Calculated properties

Task: estimate the dielectric-dependent range-separated hybrid r²SCAN result for C interstitial impurity inside a free-standing trigonal-prismatic (2H) WS2 monolayer (remark: the same atoms are lower as another defect; a charge between them is left out, and may be lower; an unsure charge correction; such values missed their lab check).
Answer: transition level above valence band (0/-2) 3.07 eV, transition level below conduction band (0/-2) -0.14 eV and transition level relative to the vacuum level (0/-2) -3.36 eV